First-principles data

DFT (r2SCAN) gives a neutral vanadium antisite on the Ru site in tetragonal TaVMoRu (P4mm) (32-atom supercell, referenced to the pure elements) a formation enthalpy of 0.7 eV.
DFT (PBEsol) predicts that orthorhombic MgCoAs (Pnma) has a volume per atom of 14 Å³ per atom.